Calculated properties

When an O atom (neighbours Ga at 1.82 Å (which has 4 O), Zn at 1.91 Å (4 O), Zn at 2.01 Å (4 O); 3.04 Å from the defect) at an O vacancy holding one H (charge +1; as H on metal; the missing O was bonded to 1 Ga and 3 Zn; nearest metals Zn at 1.8 Å, Zn at 1.9 Å, Zn at 2.6 Å, Ga at 3.0 Å and In at 3.4 Å) in amorphous InGaZnO4 is calculated with r²SCAN ΔSCF (remark: not checked against measurements; a learned potential made the glass; without the cell's charged background, about 0.2 eV higher per unit of positive charge), the O 1s chemical shift in binding energy, referenced to the average of all O sites in the defect-free film is -0.41 eV.